DFT results

crystal & space group & case & functional & remark & result \\
\hline
ordered BeSe0.5S0.5 & I-42d & valence-band holes & r²SCAN + spin-orbit coupling & - & Seebeck coefficient at 600 K (doping 1e+18 per cm³) 635 μV/K; Seebeck coefficient at 600 K (doping 1e+19 per cm³) 438 μV/K; Seebeck coefficient at 600 K (doping 1e+20 per cm³) 250 μV/K; Seebeck coefficient at 600 K (doping 1e+21 per cm³) 107 μV/K \\
antiperovskite Sr3SnO & Pm-3m & holes & r²SCAN + spin-orbit coupling & The undoped crystal's own electrons and holes change the coefficient by 10 μV/K or more up to 10¹⁹ per cm³ at 300 K, up to 10¹⁹ at 600 K and up to 10²⁰ at 900 K, and the second set's often at heavier doping and lower temperature too. Those values hang on the gap, and on giving electrons and holes the same relaxation time. r2SCAN usually makes a gap too narrow. HSE06 gives these bands no gap & Seebeck coefficient at 600 K (doping 1e+18 per cm³) 9 μV/K; Seebeck coefficient at 600 K (doping 1e+19 per cm³) 82 μV/K; Seebeck coefficient at 600 K (doping 1e+20 per cm³) 86 μV/K \\
AgO & I41/a & holes & HSE06 + spin-orbit coupling & - & Seebeck coefficient at 600 K (doping 1e+18 per cm³) 730 μV/K; Seebeck coefficient at 600 K (doping 1e+19 per cm³) 544 μV/K; Seebeck coefficient at 600 K (doping 1e+20 per cm³) 347 μV/K; Seebeck coefficient at 600 K (doping 1e+21 per cm³) 163 μV/K \\
BaSn2O3 (barium tin oxide) & Imma & mobile electrons & HSE06 + spin-orbit coupling & - & Seebeck coefficient at 600 K (doping 1e+18 per cm³) -553 μV/K; Seebeck coefficient at 600 K (doping 1e+19 per cm³) -356 μV/K; Seebeck coefficient at 600 K (doping 1e+20 per cm³) -171 μV/K; Seebeck coefficient at 600 K (doping 1e+21 per cm³) -47 μV/K \\
SnTe & Pnma & electrons & HSE06 + spin-orbit coupling & - & Seebeck coefficient at 600 K (doping 1e+18 per cm³) -295 μV/K; Seebeck coefficient at 600 K (doping 1e+19 per cm³) -301 μV/K; Seebeck coefficient at 600 K (doping 1e+20 per cm³) -125 μV/K; Seebeck coefficient at 600 K (doping 1e+21 per cm³) -57 μV/K \\
Rb2SrCr2O8 & R-3m & holes & HSE06 + spin-orbit coupling & - & Seebeck coefficient at 600 K (doping 1e+18 per cm³) 774 μV/K; Seebeck coefficient at 600 K (doping 1e+19 per cm³) 576 μV/K; Seebeck coefficient at 600 K (doping 1e+20 per cm³) 379 μV/K; Seebeck coefficient at 600 K (doping 1e+21 per cm³) 189 μV/K \\
YB2C2 & P4/mbm & holes & r²SCAN + spin-orbit coupling & The undoped crystal's own electrons and holes change the coefficient by 10 μV/K or more up to 10²¹ per cm³ at 300 K, up to 10²¹ at 600 K and up to 10²¹ at 900 K, and the second set's often at heavier doping and lower temperature too. Those values, of which some even have their sign reversed, hang on the overlap, and on giving electrons and holes the same relaxation time. r2SCAN can close a real gap. HSE06 gives these bands no gap & Seebeck coefficient at 600 K (doping 1e+18 per cm³) -10 μV/K; Seebeck coefficient at 600 K (doping 1e+19 per cm³) -10 μV/K; Seebeck coefficient at 600 K (doping 1e+20 per cm³) -10 μV/K; Seebeck coefficient at 600 K (doping 1e+21 per cm³) -11 μV/K \\
Nb4AlC3 MAX phase & - & valence-band holes & r²SCAN + spin-orbit coupling & The undoped crystal's own electrons and holes change the coefficient by 10 μV/K or more up to 10²¹ per cm³ at 300 K, up to 10²¹ at 600 K and up to 10²¹ at 900 K, and the second set's often at heavier doping and lower temperature too. Those values, of which some even have their sign reversed, hang on the overlap, and on giving electrons and holes the same relaxation time. r2SCAN can close a real gap. HSE06 gives these bands no gap & Seebeck coefficient at 600 K (doping 1e+18 per cm³) -26 μV/K; Seebeck coefficient at 600 K (doping 1e+19 per cm³) -26 μV/K; Seebeck coefficient at 600 K (doping 1e+20 per cm³) -26 μV/K; Seebeck coefficient at 600 K (doping 1e+21 per cm³) -26 μV/K \\
Hg2CdSe3 (mercury cadmium selenide) & Cc & valence-band holes & r²SCAN + spin-orbit coupling & The undoped crystal's own electrons and holes change the coefficient by 10 μV/K or more up to 10¹⁹ per cm³ at 300 K, up to 10²⁰ at 600 K and up to 10²⁰ at 900 K, and the second set's often at heavier doping and lower temperature too. Those values, of which some even have their sign reversed, hang on the gap, and on giving electrons and holes the same relaxation time. r2SCAN can close a real gap & Seebeck coefficient at 600 K (doping 1e+18 per cm³) -57 μV/K; Seebeck coefficient at 600 K (doping 1e+19 per cm³) 31 μV/K; Seebeck coefficient at 600 K (doping 1e+20 per cm³) 198 μV/K; Seebeck coefficient at 600 K (doping 1e+21 per cm³) 92 μV/K \\
PbO2 (lead oxide) & Pnma & mobile electrons & r²SCAN + spin-orbit coupling & The undoped crystal's own electrons and holes change the coefficient by 10 μV/K or more up to 10¹⁹ per cm³ at 300 K, up to 10¹⁹ at 600 K and up to 10²⁰ at 900 K, and the second set's often at heavier doping and lower temperature too. Those values hang on the overlap, and on giving electrons and holes the same relaxation time. r2SCAN can close a real gap. HSE06 gives these bands a gap of 0.50 eV & Seebeck coefficient at 600 K (doping 1e+18 per cm³) -52 μV/K; Seebeck coefficient at 600 K (doping 1e+19 per cm³) -54 μV/K; Seebeck coefficient at 600 K (doping 1e+20 per cm³) -47 μV/K \\
Ba9Ge4O & I4/m & valence-band holes & r²SCAN + spin-orbit coupling & The undoped crystal's own electrons and holes change the coefficient by 10 μV/K or more up to 10¹⁸ per cm³ at 300 K, up to 10²⁰ at 600 K and up to 10²⁰ at 900 K, and the second set's often at heavier doping and lower temperature too. Those values, of which some even have their sign reversed, hang on the gap, and on giving electrons and holes the same relaxation time. r2SCAN usually makes a gap too narrow. HSE06 gives these bands a gap of 0.39 eV & Seebeck coefficient at 600 K (doping 1e+18 per cm³) -190 μV/K; Seebeck coefficient at 600 K (doping 1e+19 per cm³) 83 μV/K; Seebeck coefficient at 600 K (doping 1e+20 per cm³) 302 μV/K; Seebeck coefficient at 600 K (doping 1e+21 per cm³) 134 μV/K \\
AgSbF6 & Ia-3 & mobile electrons & r²SCAN + spin-orbit coupling & - & Seebeck coefficient at 600 K (doping 1e+18 per cm³) -508 μV/K; Seebeck coefficient at 600 K (doping 1e+19 per cm³) -312 μV/K; Seebeck coefficient at 600 K (doping 1e+20 per cm³) -133 μV/K \\
Si & - & valence-band holes & r²SCAN + spin-orbit coupling & The undoped crystal's own electrons and holes change the coefficient by 10 μV/K or more up to 10¹⁹ per cm³ at 900 K, and the second set's often at heavier doping and lower temperature too. Those values hang on the gap, and on giving electrons and holes the same relaxation time. r2SCAN usually makes a gap too narrow. HSE06 gives these bands a gap of 1.13 eV & Seebeck coefficient at 600 K (doping 1e+18 per cm³) 595 μV/K; Seebeck coefficient at 600 K (doping 1e+19 per cm³) 403 μV/K; Seebeck coefficient at 600 K (doping 1e+20 per cm³) 213 μV/K; Seebeck coefficient at 600 K (doping 1e+21 per cm³) 68 μV/K \\
Zn2Si2As3P & C2 & valence-band holes & HSE06 + spin-orbit coupling & - & Seebeck coefficient at 600 K (doping 1e+18 per cm³) 560 μV/K; Seebeck coefficient at 600 K (doping 1e+19 per cm³) 367 μV/K; Seebeck coefficient at 600 K (doping 1e+20 per cm³) 202 μV/K; Seebeck coefficient at 600 K (doping 1e+21 per cm³) 88 μV/K \\
AgPdO2 (silver palladium oxide) & P2/m & valence-band holes & HSE06 + spin-orbit coupling & - & Seebeck coefficient at 600 K (doping 1e+18 per cm³) 711 μV/K; Seebeck coefficient at 600 K (doping 1e+19 per cm³) 512 μV/K; Seebeck coefficient at 600 K (doping 1e+20 per cm³) 317 μV/K; Seebeck coefficient at 600 K (doping 1e+21 per cm³) 138 μV/K \\
CsTbS2 & P63/mmc & electrons & r²SCAN + spin-orbit coupling & - & Seebeck coefficient at 600 K (doping 1e+18 per cm³) -607 μV/K; Seebeck coefficient at 600 K (doping 1e+19 per cm³) -410 μV/K; Seebeck coefficient at 600 K (doping 1e+20 per cm³) -218 μV/K; Seebeck coefficient at 600 K (doping 1e+21 per cm³) -67 μV/K \\
Nb9O21(PO4) & I-4 & electrons & r²SCAN + spin-orbit coupling & - & Seebeck coefficient at 600 K (doping 1e+18 per cm³) -721 μV/K; Seebeck coefficient at 600 K (doping 1e+19 per cm³) -523 μV/K; Seebeck coefficient at 600 K (doping 1e+20 per cm³) -325 μV/K; Seebeck coefficient at 600 K (doping 1e+21 per cm³) -130 μV/K \\
HgVO3 (mercury vanadium oxide) & P-1 & mobile electrons & HSE06 + spin-orbit coupling & - & Seebeck coefficient at 600 K (doping 1e+18 per cm³) -707 μV/K; Seebeck coefficient at 600 K (doping 1e+19 per cm³) -509 μV/K; Seebeck coefficient at 600 K (doping 1e+20 per cm³) -314 μV/K; Seebeck coefficient at 600 K (doping 1e+21 per cm³) -137 μV/K \\
Rb3SiF7 & P4/mbm & valence-band holes & r²SCAN + spin-orbit coupling & The holes are so heavy that they may hop rather than move in bands, which the calculation assumes & Seebeck coefficient at 600 K (doping 1e+18 per cm³) 862 μV/K; Seebeck coefficient at 600 K (doping 1e+19 per cm³) 664 μV/K; Seebeck coefficient at 600 K (doping 1e+20 per cm³) 465 μV/K; Seebeck coefficient at 600 K (doping 1e+21 per cm³) 265 μV/K \\
La3ONS2 & C2/m & mobile electrons & r²SCAN + spin-orbit coupling & - & Seebeck coefficient at 600 K (doping 1e+18 per cm³) -642 μV/K; Seebeck coefficient at 600 K (doping 1e+19 per cm³) -445 μV/K; Seebeck coefficient at 600 K (doping 1e+20 per cm³) -254 μV/K; Seebeck coefficient at 600 K (doping 1e+21 per cm³) -100 μV/K \\
Ca3AsCl3 & Pm-3m & mobile electrons & r²SCAN + spin-orbit coupling & - & Seebeck coefficient at 600 K (doping 1e+18 per cm³) -625 μV/K; Seebeck coefficient at 600 K (doping 1e+19 per cm³) -428 μV/K; Seebeck coefficient at 600 K (doping 1e+20 per cm³) -236 μV/K; Seebeck coefficient at 600 K (doping 1e+21 per cm³) -86 μV/K \\
thiogallate-type CdAl2S4 & - & valence-band holes & HSE06 + spin-orbit coupling & - & Seebeck coefficient at 600 K (doping 1e+18 per cm³) 828 μV/K; Seebeck coefficient at 600 K (doping 1e+19 per cm³) 630 μV/K; Seebeck coefficient at 600 K (doping 1e+20 per cm³) 431 μV/K; Seebeck coefficient at 600 K (doping 1e+21 per cm³) 232 μV/K \\
Ca3Rh(CN)3 & P63/m & valence-band holes & r²SCAN + spin-orbit coupling & The undoped crystal's own electrons and holes change the coefficient by 10 μV/K or more up to 10¹⁸ per cm³ at 600 K and up to 10¹⁹ at 900 K, and the second set's often at heavier doping and lower temperature too. Those values, of which some even have their sign reversed, hang on the gap, and on giving electrons and holes the same relaxation time. r2SCAN usually makes a gap too narrow. HSE06 gives these bands a gap of 1.29 eV & Seebeck coefficient at 600 K (doping 1e+18 per cm³) 708 μV/K; Seebeck coefficient at 600 K (doping 1e+19 per cm³) 609 μV/K; Seebeck coefficient at 600 K (doping 1e+20 per cm³) 411 μV/K; Seebeck coefficient at 600 K (doping 1e+21 per cm³) 210 μV/K \\
Ca3Te2S & P-3m1 & mobile electrons & r²SCAN + spin-orbit coupling & - & Seebeck coefficient at 600 K (doping 1e+18 per cm³) -585 μV/K; Seebeck coefficient at 600 K (doping 1e+19 per cm³) -388 μV/K; Seebeck coefficient at 600 K (doping 1e+20 per cm³) -199 μV/K; Seebeck coefficient at 600 K (doping 1e+21 per cm³) -61 μV/K \\